Simulation summary

Calculations on ordered Hg₀.₂₅Cd₀.₇₅S₀.₂₅Se₀.₇₅ (Cm) with r2SCAN meta-GGA yield a volume per atom of 28 Å^3/atom.